Computed values

| compound | space group | method | remark | result |
|---|---|---|---|---|
| monoclinic praseodymium scandium borate | - | HSE06 | 4f levels left out | calculated least direct gap 6.55 eV |
| TlCu2TaS4 | Ama2 | HSE06 | - | calculated least direct gap 2.78 eV; calculated band gap with spin-orbit coupling 2.46 eV; calculated least direct gap with spin-orbit coupling 2.48 eV |
| ZnC4N6 | Pnma | HSE06 | - | calculated least direct gap 6.13 eV; calculated band gap with spin-orbit coupling 6.10 eV |
| ThGeI<sub>6</sub> | P-31m | HSE06 | - | calculated least direct gap 2.91 eV; calculated band gap with spin-orbit coupling 2.77 eV; calculated least direct gap with spin-orbit coupling 2.80 eV |